Simulation summary

Compound & Space group & Case & Method & Remark & Isotropic ¹⁷⁷Hf hyperfine coupling a [MHz] & Axial ¹⁷⁷Hf hyperfine coupling b (A∥ = a + 2b) [MHz] \\
\hline
polar orthorhombic HfO$_{2}$ & Pca2$_{1}$ & complex formed by Si at the Hf position and La at the Hf position, charge 0, spin 1/2, about C1 symmetry, nucleus: Hf with 7 O at 2.05 to 2.31 Å, 2.16 Å from the atom with the most spin & DD-PBE0 on HSE06 geometries & a lower, rearranged state exists; the electron may be partly the host's own; the isotropic part lacks core polarization & -3.89 & 2.13 \\